{"formula": "an As vacancy near the interface of HfO2 on Ga-terminated GaAs(001)", "case": "1.8 Å into the GaAs from interface 1, the upper cation-terminated (001) face of GaAs against HfO2, at a site bonded to 4 Ga", "xc": "HSE06", "remark": "one site in one model; the defect moves or rebonds away from this site; not converged with the cell's size; this method missed its lab check", "ε(-1/-3) − E_VBM, GaAs [eV]": 1.11, "EC − Et (-1/-3, GaAs) [eV]": 0.14, "E(-1/-3) − EV, with EV of amorphous HfO₂ [eV]": 3.29, "EC − Et (-1/-3, a-HfO₂) [eV]": 2.27}